DFT results

Calculations on a surface Ni atom (bonded to 4 Si, and to Cl of the adsorbate; 0.2 Å above the adsorbate-free surface's top heavy atom; one of 2 alike) beside intact adsorbed GeCl4 on bare Pnma-NiSi(010) (shortest cell edge along b) (areal coverage of 0.89 per square nanometer) with RPBE ΔSCF on r²SCAN+rVV10 geometries (remark: its lab check passed, but had no case like this; the thin slab distorts; the surface is metastable, as it has a lower form; partly dissociated, with a bond stretched by over 18%; at best metastable, as a reacted form is lower) yield a Ni 2p3/2 chemical shift referenced to the substrate's own Ni 2p3/2 line of -0.83 eV.